| formula | space group | theory | result |
|---|---|---|---|
| P63/mmc C(0001) on R-3m RbLaO2(0001) | - | r2SCAN+rVV10 | d<sub>min</sub> (film–substrate) 3.52 Å; interface dipole potential step ΔV 2.64 eV |
| monoclinic CaGa<sub>4</sub>O<sub>7</sub>(100)/cubic CsCl(100) heterojunction | - | r2SCAN+rVV10 with HSE06 band edges | valence-band offset (CaGa<sub>4</sub>O<sub>7</sub> minus CsCl) -0.407 eV; conduction-band offset (CaGa<sub>4</sub>O<sub>7</sub> minus CsCl) -2.51 eV |
| Cu<sub>2</sub>SiTe<sub>3</sub> | Imm2, orthorhombic | r2SCAN+rVV10 | incompressibility 62 GPa |
| P-3m1 La2O2Se(01-11) on P63mc ZnO(10-10) | - | r2SCAN+rVV10 with HSE06 band edges | valence-band offset (La<sub>2</sub>O<sub>2</sub>Se minus ZnO) 1.40 eV; conduction-band offset (La<sub>2</sub>O<sub>2</sub>Se minus ZnO) 2.14 eV |